{"formula": "K2Cu5(OH)4Cl8·2H2O", "sg": "Pc, monoclinic", "xc": "r2SCAN+U", "E_f [eV per atom]": -1.12}
{"formula": "Au5Ag", "sg": "Cm, monoclinic", "xc": "r²SCAN", "mean atomic volume [Å³ per atom]": 17.5}
{"formula": "RhCa2P", "sg": "R3m, rhombohedral", "xc": "r2SCAN+rVV10", "mean atomic volume [Å³ per atom]": 26.4}
{"formula": "Bi3GaZr5", "sg": "P63/mcm, hexagonal", "xc": "r²SCAN", "occupation n_6s per Bi atom": 1.6, "barycentre of the filled part of the Bi 6s band referenced to the Fermi energy [eV]": -11.98, "occupation n_6p per Bi atom": 3.5, "barycentre of the filled part of the Bi 6p band referenced to the Fermi energy [eV]": -3.79}
{"formula": "NpCu2Rb2Te4", "sg": "C2/m, monoclinic", "xc": "r2SCAN+rVV10", "energy separation to the next valence band of the same spin [eV]": 0.27}
{"formula": "CuPt2Mg8", "sg": "C2/m, monoclinic", "xc": "r²SCAN", "free-carrier plasma frequency [eV]": 6.02, "rms electron group velocity at EF [×10⁵ m/s]": 8.75, "bulk resistivity × electron mean free path [×10⁻¹⁶ Ω m²]": 12.4, "lowest Drude plasma frequency [eV]": 5.43, "ħω_p (max) [eV]": 6.36, "best-axis ρλ [×10⁻¹⁶ Ω m²]": 11.1}
{"formula": "V5Mo7", "sg": "C2/m", "xc": "r²SCAN", "free-carrier plasma frequency [eV]": 6.59, "rms electron group velocity at EF [×10⁵ m/s]": 6.59, "bulk resistivity × electron mean free path [×10⁻¹⁶ Ω m²]": 7.91, "lowest Drude plasma frequency [eV]": 6.24, "ħω_p (max) [eV]": 7.07, "best-axis ρλ [×10⁻¹⁶ Ω m²]": 6.89}
{"formula": "Sn2Rh3Zr2", "sg": "R3m, rhombohedral", "xc": "r²SCAN", "average Bader charge of Zr [e]": 1.67, "average Bader charge of Rh [e]": -1.18, "average Bader charge of Sn [e]": 0.09}